DFT results

crystal, method, remark, electron barrier [eV], hole barrier [eV]
Ti3Ga on a silicon (111) substrate, r²SCAN with HSE06 band edges, this method failed its lab check, 0.41, 0.71